Calculated properties

ordered Hf0.5Ti0.5O2 (space group P-4m2) was studied in r2SCAN meta-GGA, where its mass density equals 7.676 g cm⁻³, its average nearest-neighbor distance equals 1.975 angstrom, its a-axis lattice constant equals 3.479 angstrom, its unit cell dimension c equals 5.191 angstrom and its O-site bond distance averaged over the first neighbor shell equals 2.340 angstrom. In experiments on Hf0.5Ti0.5O2 (Pbcn), the density is 7.21 g/cm³. Cu3NbSe3S (space group R3m) (+1% equibiaxial strain in (11-20)) was studied in GGA-PBE, where its hole effective mass (harmonic mean over directions) equals 0.655 m₀, its E_strain equals 0.871 meV per atom and its average in-plane stress (tensile positive) equals 0.696 GPa. Ti3V2CN4 (space group R-3m) was studied in MACE-MPA-0 (machine-learned potential) (remark: without LO-TO splitting), where its highest optical phonon frequency at Γ equals 576 cm^-1. NaBiSeTe (space group P3m1) was studied in PET-OMat-S (machine-learned potential), where its C44 equals 9.48 GPa. GeSi2P4 (space group P21/m) (-1.2% equibiaxial strain in (100)) was studied in PET-OMat-S (machine-learned potential), where its volume equals 22.3 Å3/atom. cubic STO (space group Pm-3m) (+1.6% equibiaxial strain in (001)) was studied in TASK, where its calculated E_g (direct) equals 2.910 eV. In the lab, unstrained SrTiO3 (Pm-3m) shows a smallest direct gap of 3.74 eV (photoelectrolysis quantum efficiency). Within r2SCAN meta-GGA, SrCaCd4As4 (space group C2/m) is found to have a conduction-band effective mass of 0.07 m₀. Within PET-MAD-S 1.6 (machine-learned potential), Si3N4 (space group P63/m) (at 20 GPa, started as P63) is found to have an enthalpy difference with respect to the I-43d structure of 3.69 meV per atom.